First-principles data

## HF/α-MoO3(010) adsorption system (5.4 molecules nm⁻², initially clean surface), 1.29 nm² cell
r²SCAN+rVV10 results
remark: a rebuilt layer, which a real surface needn't reach; from a provisional projection; the slab may be too thin
average Mo-O back-bond ICOHP before surface modification (bonds that stay intact, surface Mo that receives 1 added F): -5.58 eV
mean ICOHP per intact Mo–O back bond in the modified surface, surface Mo carrying 1 added F: -6.75 eV

## initially bare C-type (bixbyite) Y2O3(111) after HF adsorption to a surface coverage of 4.6 per square nanometer, 1.94 nm² cell
r²SCAN+rVV10 results
remark: a rebuilt layer, which a real surface needn't reach; from a provisional projection
average Y-O back-bond ICOHP before surface modification (bonds that stay intact, surface Y that receives 1 added F): -3.69 eV
mean ICOHP per intact Y–O back bond in the modified surface, surface Y carrying 1 added F: -3.27 eV

## a rearranged form of amorphous InGaZnO4 with OH, after replacing 6.9 OH per nm² by F, 1.16 nm² cell
r²SCAN+rVV10 results
remark: from a provisional projection; one patch of a glass that a learned potential made
average Zn-O back-bond ICOHP before surface modification (bonds that stay intact, surface Zn that receives 1 added F): -1.66 eV
mean ICOHP per intact Zn–O back bond in the modified surface, surface Zn carrying 1 added F: -1.65 eV

## 1.5 HCl/nm² adsorbed on hydroxylated monoclinic ZrO2(-111) with an initial bridging-OH coverage of 4.5 nm⁻², 1.33 nm² cell
r²SCAN+rVV10 results
remark: a rebuilt layer, which a real surface needn't reach; from a provisional projection
average Zr-O back-bond ICOHP before surface modification (bonds that stay intact, surface Zr that receives 1 added Cl): -3.87 eV
mean ICOHP per intact Zr–O back bond in the modified surface, surface Zr carrying 1 added Cl: -4.01 eV